tetragonal Sr₃Ta₂O₇ (I4/mmm, No. 139) by r2SCAN → heat of formation -3.1 eV atom⁻¹
KAuNpTe3 (Cmcm) by r2SCAN+rVV10 → heat of formation -1.0 eV atom⁻¹
trigonal Zr₁₀Si₇ (P-31m, No. 162) by r2SCAN → heat of formation -0.9 eV atom⁻¹
RhPtAl2 (I4/mmm) by r2SCAN → heat of formation -1.1 eV atom⁻¹
tetragonal ordered Mg₀.₂₅Zn₀.₇₅Zr (P4/mmm, No. 123) by r2SCAN → heat of formation -0.2 eV atom⁻¹
CuRuO4 (P21/c) by r2SCAN → heat of formation -0.8 eV atom⁻¹
monoclinic Mn₂Cu₃Au₄ (C2/m, No. 12) by r2SCAN → heat of formation -0.2 eV atom⁻¹
rhombohedral Li₂PdNpO₆ (R3, No. 146) by r2SCAN → heat of formation -2.0 eV atom⁻¹
monoclinic C₄H₇CdIN₂OS₂ (P2₁/c, No. 14) by r2SCAN+rVV10 → heat of formation -0.3 eV atom⁻¹
cubic Y₃MgC (Pm-3m, No. 221) by r2SCAN → heat of formation -0.3 eV atom⁻¹
monoclinic Pb₅SnS₆ (C2/m, No. 12) by r2SCAN+rVV10 → heat of formation -0.6 eV atom⁻¹
trigonal Mg₃Ni₉C₂P (P-3m1, No. 164) by r2SCAN → heat of formation -0.2 eV atom⁻¹
rhombohedral CaY₂Cu₂Al₇ (R-3m, No. 166) by r2SCAN → heat of formation -0.5 eV atom⁻¹
monoclinic Cs₃Ho₂TmTe₆ (C2/m, No. 12) by r2SCAN+rVV10 → heat of formation -1.6 eV atom⁻¹
RbZn2MnCl8 (P-1) by r2SCAN+U+rVV10 → heat of formation -1.4 eV atom⁻¹
monoclinic Sc₃PTe₂ (C2/m, No. 12) by r2SCAN → heat of formation -1.5 eV atom⁻¹
RaAl2Se4 (I422) by r2SCAN+rVV10 → heat of formation -1.5 eV atom⁻¹
tetragonal RuPt₄ (I4/m, No. 87) by r2SCAN → heat of formation 0.0 eV atom⁻¹
trigonal CsPd₂Te₃ (P-3m1, No. 164) by r2SCAN+rVV10 → heat of formation -0.6 eV atom⁻¹
tetragonal TiCrAg (P4/nmm, No. 129) by r2SCAN → heat of formation 0.0 eV atom⁻¹
tetragonal K₂ZrI₂Cl₄ (I4/mmm, No. 139) by r2SCAN+rVV10 → heat of formation -2.0 eV atom⁻¹
trigonal KSeO₃F (P-3m1, No. 164) by r2SCAN → heat of formation -1.4 eV atom⁻¹
tetragonal LiTaO₃ (P4/mbm, No. 127) by r2SCAN → heat of formation -2.8 eV atom⁻¹ [experimental value: LiTaO3 (hexagonal, R3c): formation enthalpy -1419.2 kJ/mol, or -2.9418 eV/atom (298 K)]
tetragonal ordered CsBr₀.₂Cl₀.₈ (I4/m, No. 87) by r2SCAN+rVV10 → heat of formation -2.2 eV atom⁻¹
BaCuPuTe4 (P21/m) by r2SCAN+rVV10 → heat of formation -1.1 eV atom⁻¹
monoclinic Nb₂FeP (P2₁/m, No. 11) by r2SCAN → heat of formation -0.6 eV atom⁻¹
tetragonal Sc₄RuIn₃ (P4/mmm, No. 123) by r2SCAN → heat of formation -0.6 eV atom⁻¹
monoclinic Na₂Zn₃SnP₄ (Cm, No. 8) by r2SCAN → heat of formation -0.4 eV atom⁻¹
monoclinic Ca₂In₇Sn₂ (C2/m, No. 12) by r2SCAN → heat of formation -0.2 eV atom⁻¹
monoclinic La₂Co₅B₄ (C2/m, No. 12) by r2SCAN → heat of formation -0.3 eV atom⁻¹
monoclinic Rb₂KTlBr₆ (P2₁/c, No. 14) by r2SCAN+rVV10 → heat of formation -1.4 eV atom⁻¹
monoclinic KCa₂YBr₈ (P2/m, No. 10) by r2SCAN+rVV10 → heat of formation -2.2 eV atom⁻¹